Simulation summary

formula; system; method; remark; number of broken back bonds in the cell
O/diamond(100), coverage 7.9 O nm⁻², adsorbed on the clean 2×1 reconstruction with symmetric dimers; in-plane supercell area: 1.01 nm2; r2SCAN+rVV10; "a rebuilt layer, which a real surface needn't reach; r2SCAN+rVV10's magnetism here may be an artefact"; 4
hydroxylated anatase-phase TiO2(001), 4.7 terminal OH per nm², after adsorbing 0.8 HF per nm²; in-plane supercell area: 1.28 nm2; r2SCAN+rVV10; a rebuilt layer, which a real surface needn't reach; 1
initially unpassivated copper (111) surface with hydrogen adsorbed to an areal density of 4.6 atoms/nm²; in-plane supercell area: 0.66 nm2; r2SCAN+rVV10; -; 0.0
initially bare Mo(110), after adsorbing 3.6 Cl per nm²; 0.84 nm² cell; r2SCAN+rVV10; -; 0.0
initially bare MgO(100), after replacing 5.7 O per nm² by 2 Cl each; 1.41 nm² cell; r2SCAN+rVV10; a rebuilt layer, which a real surface needn't reach; 7
initially bare Al(111), after adsorbing 4.8 H per nm²; 0.83 nm² cell; r2SCAN+rVV10; a rebuilt layer, which a real surface needn't reach; 8
rearranged form of α-cristobalite SiO2(101) with NH2, after replacing 0.6 NH2 per nm² by Cl; in-plane supercell area: 1.63 nm2; r2SCAN+rVV10; the surface is metastable, as it has a lower form; 0.0
hydroxylated α-Al2O3(0001), with 15.3 bridging OH per nm², after replacing 10.2 OH per nm² by F; 1.37 nm² cell; r2SCAN+rVV10; -; 0.0
initially bare Ni(111), after adsorbing 9.6 S per nm²; 0.62 nm² cell; r2SCAN+rVV10; "a rebuilt layer, which a real surface needn't reach; its electronic state is in doubt"; 14
reconstructed bare β-Ga2O3(010) after substitution of Cl for O (7.3 O sites per nm², 2 Cl per site); in-plane supercell area: 1.37 nm2; r2SCAN+rVV10; a rebuilt layer, which a real surface needn't reach; 4
initially bare bixbyite-type In2O3(111) after O → 2 Cl exchange at 1.7 O sites per nm²; in-plane supercell area: 1.78 nm2; r2SCAN+rVV10; -; 0.0
aminated m-HfO2(001) surface with 3.8 bridging NH2 and 3.8 bridging OH groups per nm², following uptake of 5.7 HCl molecules per nm²; in-plane supercell area: 1.05 nm2; r2SCAN+rVV10; "a rebuilt layer, which a real surface needn't reach; the starting surface has a lower form"; 5
initially unpassivated NiAl(110) with chlorine adsorbed to an areal density of 13.0 atoms/nm²; in-plane supercell area: 0.92 nm2; r2SCAN+rVV10; a rebuilt layer, which a real surface needn't reach; 14
initially bare wurtzite ZnO(10-10), after replacing 0.7 O per nm² by 2 Cl each; 1.34 nm² cell; r2SCAN+rVV10; -; 0.0
1L MoS2, fluorine-for-sulfur substitution, 8.6 atoms/nm²; in-plane supercell area: 1.40 nm2; r2SCAN+rVV10; a rebuilt layer, which a real surface needn't reach; 4
initially unpassivated tungsten (110) surface with fluorine adsorbed to an areal density of 10.6 atoms/nm²; in-plane supercell area: 0.85 nm2; r2SCAN+rVV10; -; 0.0
AlN(10-10), with one OH on each top Al and one H on each top N, after adsorbing 6.5 HF per nm²; in-plane supercell area: 0.93 nm2; r2SCAN+rVV10; "a rebuilt layer, which a real surface needn't reach; the starting surface has a lower form"; 16
initially bare cubic TaN(100), after replacing 2.6 N per nm² by O; in-plane supercell area: 0.77 nm2; r2SCAN+rVV10; "a rebuilt layer, which a real surface needn't reach; r2SCAN+rVV10's magnetism here may be an artefact; the starting surface has a lower form"; 2
initially unpassivated RuAl(110) with hydrogen adsorbed to an areal density of 1.0 atoms/nm²; in-plane supercell area: 1.00 nm2; r2SCAN+rVV10; r2SCAN+rVV10's magnetism here may be an artefact; 0.0
initially bare Ir(111), after adsorbing 15.7 S per nm²; 0.76 nm² cell; r2SCAN+rVV10; a rebuilt layer, which a real surface needn't reach; 33
4H-SiC(0001), with one H on each top Si atom, after adsorbing 1.0 O per nm²; in-plane supercell area: 0.98 nm2; r2SCAN+rVV10; on the hexagonally stacked one of this polytype's two terraces; 0.0
hydroxylated rutile SnO2(110), with 4.7 terminal OH and 4.7 bridging OH per nm², after replacing 4.7 OH per nm² by F; 1.29 nm² cell; r2SCAN+rVV10; sensitive to the slab's thickness; 0.0
reconstructed hydroxylated hexagonal La2O3(0001) (OH-terminated) with 10.0 OH/nm² replaced by Cl; in-plane supercell area: 1.20 nm2; r2SCAN+rVV10; a rebuilt layer, which a real surface needn't reach; 11
initially bare Ru(0001), after adsorbing 5.3 O per nm²; 0.76 nm² cell; r2SCAN+rVV10; -; 0.0